DFT results

When a free-standing 2D crystal of TlIn$_{2}$I$_{3}$ is calculated with DFT (PBEsol) (remark: doubtful: it includes the strain energy of another functional's geometry), the energy of formation is -0.54 eV per atom.

We ran DFT (PBE) on GaAl$_{4}$P$_{3}$As$_{2}$ [No. 44] (remark: without LO-TO splitting) and found that its top optical phonon is 426 cm⁻¹.

When VGaSb [No. 151] is calculated with PET-OMat-S (machine-learned potential), the shear modulus (Hill average) is 73.58 GPa, the Young's modulus (Hill average) is 184.5 GPa, the elastic constant C11 is 208.5 GPa, the elastic constant C12 is 62.52 GPa, the elastic constant C13 is 85.82 GPa and the elastic constant C33 is 248.3 GPa.

We ran PBE+D3 on Sb substituting for Sn in Cu$_{2}$ZnSnS$_{4}$ [No. 82] (on 1 of 4 sublattice sites) and found that its calculated gap between filled and empty levels is 0.000 eV.

We ran r2SCAN+D3(BJ) on a (010)-oriented surface of SnSi$_{2}$CGe$_{2}$ [No. 8] (3.7 Å thick) and found that its electron affinity is 4.09 eV.

When In substituting for Ga in GaBP$_{2}$ [No. 160] (on 1 of 7 sublattice sites) is calculated with PBEsol+D3 (remark: doubtful: it includes the strain energy of another functional's geometry), the substitution energy is 1.35 eV.

When the (100) surface of Ag2IBr [P4/nmm] (6.4 Å film) is calculated with HSE06@PBE, the electron affinity is 4.65 eV.

When a (11$\bar{2}$0)-oriented surface of AlB2-type TiB$_{2}$ [No. 191] (9.1 Å thick) is calculated with DFT (PBEsol), the work function is 4.64 eV. When TiB2 (P6/mmm) is measured, the work function is 3.95 eV (Richardson constant 35 A/cm2/K2, thermionic emission).

When a neutral W-on-Mo antisite defect in W$_{2}$MoN$_{3}$ [No. 187] (24-atom host supercell, chemical potentials taken from the elemental phases) is calculated with DFT (PBEsol), the defect formation energy is 0.49 eV.

We ran SCAN on NaLi$_{7}$O$_{4}$ [No. 215] and found that its calculated band gap is 5.02 eV.

We ran r2SCAN meta-GGA on a (110)-oriented surface of CaH$_{2}$ [No. 225] (11.4 Å thick) (remark: doubtful: it includes the strain energy of another functional's geometry) and found that its surface energy is 0.65 J/m².

We ran PET-OMat-S (machine-learned potential) on La2Zn6Sn2Ge [Amm2] and found that its highest zone-centre vibration of the computed cell is 223.3 cm⁻¹ and its energy of mixing from La2Zn6Ge3 and La2Zn6Sn3 in the P-62m structure is 6.912 meV/atom.

When MoAs$_{2}$ [No. 139] is calculated with DFT (PBE), the calculated band gap is 0.00 eV. Experiment gives MoAs2 (C2/m) a band gap of 0 eV (a metal, no gap).

We ran r2SCAN meta-GGA on a (010)-oriented surface of MgCd$_{4}$STe$_{4}$ [No. 8] (6.9 Å thick) and found that its mean distance to the nearest neighbour is 2.666 Å, its distance between the film's outermost nuclei is 5.047 Å and its shortest distance between two atoms is 2.477 Å.

When a (100)-oriented surface of HfTiN$_{2}$ [No. 129] (9.4 Å thick) is calculated with SCAN, the calculated band gap is 0.00 eV.

We ran DFT (PBE) on Ta$_{2}$AsPO$_{10}$ [No. 5] and found that its energy of mixing from TaPO5 and TaAsO5 in the C2/c structure is 4.750 meV/atom.

We ran DFT (PBE) on a neutral N vacancy in a sheet of BN (32-atom cell) and found that its ionization potential is 3.15 eV.

When a (110)-oriented surface of MgHgS$_{2}$ [No. 123] (10.9 Å thick) is calculated with DFT (PBEsol), the calculated band gap is 0.00 eV.

We ran DFT (PBEsol) on Pb substituting for Al (site 1 of 4) in Ti3Al5 [Pmmm] (1 in 20) and found that its density of states within about 0.4 eV of the Fermi level is 0.590 states/eV per atom.

When N substituting for C (site 7 of 8) in 24R-SiC (4.17% N doping) is calculated with DFT (PBEsol), the lattice constant a is 3.077 Å, the lattice constant c is 60.31 Å, the mean distance from the doped site to its 4 nearest neighbours is 1.901 Å and the change in volume per atom is -0.501 %.

When a (010)-oriented surface of Lu$_{2}$AlGaB$_{8}$ [No. 38] (4.6 Å thick) is calculated with r2SCAN meta-GGA, the density of states within about 0.2 eV of the Fermi level is 0.366 states/eV per atom.

When Mg$_{2}$Zn$_{4}$S$_{3}$Te$_{3}$ [No. 8] is calculated with DFT (PBEsol), the calculated band gap is 0.68 eV.

When a free-standing 2D crystal of BiInSe$_{2}$Te [No. 160] (1L nanosheet) is calculated with PBE+D3(BJ), the cleavage energy is 0.40 J/m².

We ran DFT (PBE) on a neutral In vacancy in cubic InP [No. 216] (32-atom simulation cell) (remark: doubtful: the moment doesn't fit the electron count, so bands are partly filled on this k-mesh) and found that its net spin moment of the cell is 1.888 μB and its largest spin moment on one atom is 0.154 μB.

When a (100)-oriented surface of Ga$_{2}$AlSbAs$_{2}$ [No. 44] (6.2 Å thick) is calculated with revTPSS (remark: doubtful), the work function is 4.82 eV.

We ran DFT (PBEsol) on a (001)-oriented surface of TiGeO$_{4}$ [No. 88] (10.2 Å thick) (remark: doubtful: the cells may differ in a second way, such as a distortion that only some of them made, so their differences needn't come from the stated change) and found that its surface energy is 0.40 J/m².

When the (110) surface of Sc4AlN5 [I4/mmm] (8.8 Å film) is calculated with DFT (PBE), the calculated smallest direct gap is 0.379 eV.

We ran DFT-LDA on a (10$\bar{1}$0)-oriented surface of PbS [No. 186] (7.1 Å thick) (remark: doubtful: it includes the strain energy of another functional's geometry) and found that its surface energy is 0.41 J/m².

We ran r2SCAN+rVV10 on the (11-20) surface of IrNi3 [R-3m] (6.5 Å film) and found that its net moment is 0.80 μB per atom.

We ran EAM (force field) on a (100)-oriented surface of TiW$_{2}$ [No. 69] (6.3 Å thick) and found that its surface energy is 2.46 J/m².

We ran revPBE on In$_{2}$Ga$_{2}$PSb$_{2}$As [No. 1] (remark: doubtful: it includes the strain energy of another functional's geometry) and found that its energy of formation is -0.20 eV per atom.

When FeCuCo$_{2}$Mn$_{2}$Ni$_{2}$ [No. 99] is calculated with DFT (PBEsol), the largest spin moment on one atom is 3.060 μB.